DFT results

1. NiTc<sub>2</sub>O<sub>8</sub> in C2/m, #12: r2SCAN+U+rVV10 magnetic moment 0.00 μ_B/atom